DFT results

AlMoTa2N2 (P2_1/m), neutral aluminum antisite on the tantalum site (Al_{Ta}) (site 2 of 2), 24-atom host supercell by vdW-DF3-opt1 => density of states within about 0.4 eV of the Fermi energy 0.263 states/eV per atom
TaHfS2Te2 (P3m1) by r2SCAN+D3(BJ) => density of states within about 0.4 eV of the Fermi energy 0.427 states/eV per atom
NaOsO3 (Pnma) by HSEsol+SOC => density of states within about 0.4 eV of the Fermi energy 0.346 states/eV per atom
Pd2Pt2La3Ge4 (Immm), neutral platinum antisite on the germanium site (Pt_{Ge}) (3-fold site), 33-atom host supercell by DFT (r2SCAN) => density of states within about 0.4 eV of the Fermi energy 0.608 states/eV per atom